Computed values

When a Ti-on-Ge substitution in tetragonal germanium dioxide (net magnetization 0 μB (q = 0), 1 μB (q = -1)) is calculated with r2SCAN meta-GGA (remark: one charge would lose its carrier to a band; this method missed its lab check), the transition level above valence band (0/-1) is 2.95 eV and the transition level below conduction band (0/-1) is -0.44 eV.
When the reaction CHC* → CH* + C* on Si-terminated hexagonal MoSi2(10-11) is calculated with r²SCAN+rVV10//rev-vdW-DF2 (remark: the same calculation in rev-vdW-DF2 missed its lab check), the activation barrier from the adsorbed reactant is 2.15 eV.
When a C atom (bonded to 2 H and 2 C; one of 2 alike) of intact adsorbed BuNH2 on Ru(0001) with one fcc-bound H atom per top-layer Ru atom (θ = 0.99 nm⁻²) is calculated with r²SCAN on r²SCAN+rVV10 geometries (remark: the hole is probably overscreened in this small cell), the Bader charge of C (with the core hole, counting its charge) is -1.07 e and the adsorbate's gain of Bader electrons with the core hole (which overstates the charge transfer) is 0.28.
We ran rev-vdW-DF2//r²SCAN+rVV10 on bis(ethylcyclopentadienyl)ruthenium adsorbed on a full inhibitor layer of tris(dimethylamino)(methyl)silane (bound by SiMe(NMe2)3 + H* → SiC5H15N2* + C2H7N; 0.7 per nm²) on methylated a-SiO2 slab modeling SiOCH, bearing 2.8 Si-CH3 groups and 1.4 OH groups per nm² (cell footprint 1.45 nm²) (remark: not checked against measurements; one patch of a glass that a learned potential made; the slab may have a lower form) and found that its molecular adsorption energy (negative if bound) is -0.64 eV.
When an ordered monolayer of the sulfonic acid C12H26O3S (R-SO3H → RSO3* + ½ H2, R = dodecyl) on (111) face of bare copper (3.64 molecules per square nanometre, with 1 in the computational cell) is calculated with BEEF-vdW on rev-vdW-DF2 geometries (remark: this kind of calculation missed its lab check; such changes were mostly too negative), the change in work function on coating is -0.20 eV.
We ran ωB97X-D3(BJ) on gaseous ReO2Me (name: methyldioxorhenium) and found that its zero-point energy is 1.104 eV, its lowest harmonic wavenumber is 146 cm-1 and its highest harmonic wavenumber is 3220 cm-1.
We ran DFT (PBEsol) on Mg substituting for Ni at the (110) twin boundary in MnP-type NiSi (one solute atom per 0.68 nm²) (remark: not checked against measurements; the fracture surfaces are metastable) and found that its Rice-Wang change in the work of separation per solute atom (negative if embrittling) (solute left where the cleavage finds it) is -2.25 eV.
We ran r2SCAN meta-GGA on an O atom (bonded to 2 In and 2 Zn; 2.68 Å from the defect) at an O vacancy holding one H (charge +1; as H on metal; the missing O was bonded to 3 In and 1 Ga; nearest metals Ga at 1.9 Å, In at 2.3 Å, In at 2.4 Å, In at 2.5 Å and In at 3.0 Å) in reduced-density amorphous InGaZnO4 (ρ = 5.53 g cm⁻³) (remark: not checked against measurements; a learned potential made the glass; without the cell's charged background, about 0.2 eV higher per unit of positive charge; with the core hole its sign may differ) and found that its initial-state O 1s binding-energy shift (relative to its element's mean in the defect-free film) is 0.15 eV and its initial-state O 1s binding-energy shift (relative to the same atom without the defect) is 0.34 eV.